Compound  Symmetry  Functional  Result
BaNiIrCu  R3m  r2SCAN  plasma frequency 3.05 eV; rms Fermi velocity 4.10 ×10⁵ m/s; resistivity times mean free path 23.8 ×10⁻¹⁶ Ω m²; lowest plasma frequency 1.56 eV; highest plasma frequency 3.57 eV; resistivity times mean free path along best axis 17.0 ×10⁻¹⁶ Ω m²
Ba6InGe2  Immm, orthorhombic  r2SCAN  electrons outside the atoms per formula unit 0.37